Simulation summary

[LAK on r2SCAN geometries] Si3Ge (P-4m2) with Mg on 2.08% of the Si sites (7.5×10²⁰ cm⁻³), ordered alloy, periodic array of neutral dopants, site beside 2 Si and 2 Ge, at the undoped r2SCAN lattice, site symmetry mm2, no spin-orbit coupling (remark: not checked against measurements; its carriers are neither clearly free nor bound): shift of the conduction band edge on doping (aligned at the host's cores) = 0.059 eV, spectral weight kept by the conduction band edge = 92 %, share of the conduction band edge on Mg = 0.4 %, spin splitting of the conduction band edge (minority minus majority) = 0.021 eV
[TASK on r2SCAN geometries] Zn2SnO4 (P4122) with Ti on 12.5% of the Zn sites (3.1×10²¹ cm⁻³), periodic array of neutral dopants, site beside 6 O, at the undoped r2SCAN lattice, no spin-orbit coupling (remark: not checked against measurements; dopant states pin the Fermi level, so the carrier count is an estimate): shift of the conduction band edge on doping (aligned at the host's cores) = -0.063 eV, spectral weight kept by the conduction band edge = 94 %, share of the conduction band edge on Ti = 2.1 %, spin splitting of the conduction band edge (minority minus majority) = 0.080 eV
[HSE06 on r2SCAN geometries] cubic BN (F-43m) with Si on 6.25% of the N sites (5.3×10²¹ cm⁻³), periodic array of neutral dopants, at the undoped r2SCAN lattice, site symmetry -43m, no spin-orbit coupling (remark: not checked against measurements; another form is close in energy, and other methods may prefer it; its carriers are neither clearly free nor bound): shift of the conduction band edge on doping (aligned at the host's cores) = 0.021 eV, spectral weight kept by the conduction band edge = 95 %, share of the conduction band edge on Si = 8.1 %
[DFT (r2SCAN)] Si3Ge (space group P-4m2) in which O replaces 6.25% of the Ge atoms (7.5×10²⁰ cm⁻³), ordered alloy, periodic array of neutral dopants, at the undoped r2SCAN lattice, site symmetry mm2, no spin-orbit coupling (remark: not checked against measurements): shift of the conduction band edge on doping (aligned at the host's cores) = 0.217 eV, spectral weight kept by the conduction band edge = 82 %, share of the conduction band edge on O = 4.0 %